Computed values

Compound & Symmetry & System & Theory & Quadrupole coupling eQVzz/h of ²⁷Al [MHz] & Field-gradient asymmetry η & Net spin on the atom (in its Voronoi cell) [electrons] & Net s spin on the atom (in its PAW sphere) [electrons] & Net p spin on the atom (in its PAW sphere) [electrons] \\
\hline
wurtzite AlN & P63mc & Y on Al's site next to a vacancy of N, charge +2, spin 1/2, about Cs symmetry, nucleus: Al with 4 N at 1.88 to 1.94 Å, 2.95 Å from the atom with the most spin, mean of 2 alike & HSE06 & 3.94 & 0.73 & 0.004 & 0.001 & 0.001 \\
alpha-Al2O3 & R-3c & Zr on Al's site next to Zr on Al's site, charge -1, spin 1/2, about Ci symmetry, nucleus: Al with 6 O at 1.85 to 2.00 Å, 3.55 Å from the atom with the most spin, mean of 2 alike & HSE06 & -4.44 & 0.44 & 0.002 & 0.001 & 0.001 \\